First-principles data

With rev-vdW-DF2, we obtain for atomic iodine on the Si-terminated (011) surface of IrSi (lattice axes b < a < c), precovered with 4.4 PF₃ per nm² (A = 1.57 nm²) a shortest adsorbate-to-substrate I–Si bond distance of 2.54 Å.
Calculations on atomic I adsorbed on Si-terminated C54-TiSi2(111) precovered with 5.9 I per nm² (1.36 nm² cell) with rev-vdW-DF2 (remark: the surface itself rearranges; the layer has a lower arrangement that the search missed) yield a shortest adsorbate-to-substrate I–Si bond distance of 2.78 Å and a shortest adsorbate-to-substrate I–Ti bond distance of 2.87 Å.